Computed values

P6$_3$mc GaN(10$\bar{1}$0)/F$\bar{4}$3m SiC(111)B / r2SCAN+rVV10 (remark: this method missed its lab check) / valence offset (film less substrate): -0.73 eV / conduction offset (film less substrate): -0.09 eV [experimental value: the interface of SiC with GaN: valence band offset = 1.02 eV (in size, on 6H-SiC, type-II), conduction band offset = 0.62 eV (in size, on 6H-SiC, type-II)]
Fddd Sc2Te3(001) on Fm-3m K2Te(110) / r2SCAN+rVV10 with HSE06 band edges / valence offset (film less substrate): 0.91 eV / conduction offset (film less substrate): -1.54 eV
P$\bar{4}$m2 AlInAs$_2$(001) [zincblende (100)]/I$\bar{4}$2d MgGeP$_2$(001) / r2SCAN+rVV10 with HSE06 band edges (remark: not checked against measurements) / valence offset (film less substrate): 0.53 eV / conduction offset (film less substrate): -0.16 eV
I$\bar{4}$2d ZnGeAs$_2$(101)/I$\bar{4}$2d CdSiAs$_2$(101), coincidence cell 2 / HSE06 (remark: not checked against measurements) / valence offset (film less substrate): 0.26 eV / conduction offset (film less substrate): -0.15 eV